With MACE-MPA-0 (machine-learned potential), we obtain for a neutral La self-interstitial (La_i) in lanthanum titanium trioxide (LaTiO3) (space group P-1, #2) (relative to the pure elements, supercell of 30 atoms) a formation energy E_f of 0.6 eV. With DFT (PBEsol), we obtain for Al substituting for Ga (Al_Ga) (site 2 of 3) in As3 Ga2 In1 (space group Pmm2, #25) (1 out of 8) a substitution energy E_sub of -0.2 eV. With HSE06 hybrid DFT, we obtain for a freestanding sheet of Ga1 I4 Y1 (space group C2/m, #12) (3 monolayers) a CBM depth below vacuum of 3.7 eV. Calculations on monoclinic zinc diarsenide with SCAN+rVV10 (remark: doubtful: it includes the strain energy of another functional's geometry) yield an E_f of -0.2 eV per atom. When it is measured, the formation enthalpy is -7.6 kcal/mol (298 K). Calculations on Pt substituting for Au (Pt_Au) (next to 6 Au, 6 La and 2 Sr) in Au6 La5 Sr1 (space group C2/m, #12) (1 out of 18) with r2SCAN meta-GGA yield a substitution energy E_sub of -0.6 eV. Calculations on the (010) surface of Cd1 Hg2 Te3 (space group Cc, #9) (6.9 Å thick layer) with HSE06 hybrid DFT (remark: doubtful: it includes the strain energy of another functional's geometry) yield a γ_surf of 0.2 J/m². With optPBE-vdW, we obtain for Sc1 Te4 Y1 (space group C2/c, #15) (remark: doubtful: it includes the strain energy of another functional's geometry) an E_f of -1.1 eV per atom. With HSEsol, we obtain for the (10-10) surface of Ag1 In2 Sc3 (space group P-3m1, #164) (4.3 Å thick layer) (remark: doubtful: it includes the strain energy of another functional's geometry) a γ_surf of 1.4 J/m². Calculations on a neutral S vacancy defect (v_S) (site 5 of 6) in Hg2 S6 Te1 Zn5 (space group R3m, #160) (42-atom supercell) with HSE06 hybrid DFT yield a calculated largest energy gap near the Fermi level of 0.606 eV and a calculated energy gap between occupied and unoccupied states of 0.606 eV. With r2SCAN+rVV10, we obtain for the (100) surface of Co5 Fe1 Ni2 (space group I4/mmm, #139) (5.2 Å thick layer) a calculated energy gap of 0.0 eV. With r2SCAN+D3(BJ)-ATM, we obtain for Ca1 In2 Te4 (space group Cccm, #66) a calculated largest energy gap near the Fermi level of 1.152 eV and a calculated energy gap between occupied and unoccupied states of 1.152 eV. With r2SCAN meta-GGA, we obtain for Sn substituting for As (Sn_As) in As4 S1 Sc5 (space group I4/m, #87) (1 out of 16) a density of states N(E) averaged over approximately EF ± 0.4 eV of 0.204 states/eV per atom.